First-principles data

ordered Ga0.75Al0.25N (Amm2) was studied in PBE, where its hole mass (harmonic mean over directions) equals 0.488 m_e.
TlBiTe2 (R-3m) was studied in r²SCAN, where its volume equals 35.7 Å³ per atom.
Within rev-vdW-DF2, high quartz (silica) (remark: doubtful) is found to have a hole mass (harmonic mean over directions) of 2.779 m_e.
Within HSE06, InGa3Al2P2As4 (P1) is found to have a calculated band gap of 1.88 eV.
Within PBE, CLu2NSc6 (Fm-3m) is found to have a volume of 20.2 Å³ per atom.
spinel cobalt(II,III) oxide (external pressure of 4.5 GPa) was studied in PBEsol, where its largest spin moment on one atom equals 2.155 μB. Measurements on Co3O4 (Fd-3m) at ambient pressure find an ordered moment of 3.25 μB (for Co, 4.2 K, Co2+ site).
Within PBEsol, NaCl-type sodium iodide is found to have a mean electronic relative permittivity of 3.485, a long-wavelength refractive index (mean over directions) of 1.867 and a birefringence (extraordinary less ordinary index) of 0.000. Experiment gives it an electronic permittivity of 2.93 (square of refractive index) and a refractive index of 1.77 (single crystal, Tl-activated scintillator).
Within PET-MAD-S 1.6 (machine-learned potential), ordered InTe0.5S0.5 (Fmmm) (+0.8% strain applied along the [001] axis) is found to have a volume of 30.1 Å³ per atom.